Calculated properties

* amorphous solid Co65W35, melt-quenched, moments started parallel, atoms fixed, no phonons: PBEsol + Kubo-Greenwood (remark: this method missed its lab check on glasses; not fully relaxed; a learned potential made the glass) residual resistivity for spin along the initial magnetization, that channel alone 240 μΩ cm, channel-resolved ρ_0, spin antiparallel to the initial moments 250 μΩ cm
* a-InGaZnO4 (cooling rate 3 K/ps), Zn atom (bonded to 4 O; 3.70 Å from the defect) at an O vacancy holding one H (charge -1; as H on metal; the missing O was bonded to 2 Ga and 2 Zn; nearest metals Ga at 1.6 Å, Zn at 1.7 Å, Zn at 2.0 Å, Ga at 2.5 Å and Zn at 3.4 Å): r2SCAN (remark: such values missed their lab check; a learned potential made the glass; it may ionize in a larger cell; metals trap two of the electrons, and in HSE06 such forms are almost never as stable as charge +1; the sign means little, as η is near 1) ⁶⁷Zn C_Q 36.3 MHz, electric-field-gradient (EFG) asymmetry η 0.99
* initially bare RuAl(110), after adsorbing 12.0 O per nm², 1.00 nm² cell: r2SCAN+rVV10 (remark: a rebuilt layer, which a real surface needn't reach; r2SCAN+rVV10's magnetism here may be an artefact; this method missed its lab check on level shifts) Φ(modified) − Φ(unmodified) 0.48 eV
* alpha-Al2O3, tungsten interstitial, total magnetic moment 0 μB for q = 0 and 1 μB for q = -1: DD-r2SCAN + one-dimensional multiphonon theory with HSE06 coupling (remark: a lower electronic state was found; one charge is never the lowest (negative U); one vibration describes it poorly; from an extrapolated curve; such values missed their lab check badly, and real capture can be far faster) electron capture cross-section σ_n at 300 K via direct multiphonon emission, defect charge q = 0 before capture 1.8e-20 cm²